Calculations on ordered SnSe0.5Te0.5 (R-3m, No. 166) (under +4.5% shear between [1-100] and [0001]) with PBE yield an energy relative to the unstrained cell of 8.487 meV/atom and a shear stress of 2.029 GPa. Calculations on ordered Cd0.5Hg0.5Se (P3m1, No. 156) (uniaxially strained by -2.4% along [1-100]) with PBE yield an energy relative to the unstrained cell of 2.084 meV/atom and a uniaxial stress, positive in tension of -0.890 GPa. Calculations on ordered In0.5Ga0.375Al0.125N (P3m1, No. 156) ((11-20) biaxial strain, ε = -1%) with r2SCAN yield an energy relative to the unstrained cell of 2.760 meV/atom and a mean in-plane stress, positive in tension of -3.066 GPa. With GFN1-xTB (tight binding), we obtain for ordered W0.75Mo0.25S2 (P-6m2, No. 187) ((0001) biaxial strain, ε = +3%) an energy relative to the unstrained cell of 20.52 meV/atom and a mean in-plane stress, positive in tension of 6.114 GPa. With PBE+D3(BJ), we obtain for CaF2 (Fm-3m) (+1.5% uniaxial strain along [110], other dimensions held) an energy relative to the unstrained cell of 0.833 meV/atom and a uniaxial stress, positive in tension of 1.905 GPa. Calculations on NiPtCoFe (Pmmm, No. 47) (uniaxially strained by +1.5% along [010], zero transverse strain) with MACE-MPA-0 (machine-learned potential) yield an energy relative to the unstrained cell of 2.293 meV/atom and a uniaxial stress, positive in tension of 3.777 GPa. With PBEsol, we obtain for SnCdCu2Te2S2 (Fmm2, No. 42) ((001) biaxial strain, ε = +1%) an energy relative to the unstrained cell of 0.992 meV/atom and a mean in-plane stress, positive in tension of 0.634 GPa. With PET-OMat-S (machine-learned potential), we obtain for spinel nickel cobalt sulfide ((110) biaxial strain, ε = -3.6%) an energy relative to the unstrained cell of 27.92 meV/atom and a mean in-plane stress, positive in tension of -9.462 GPa.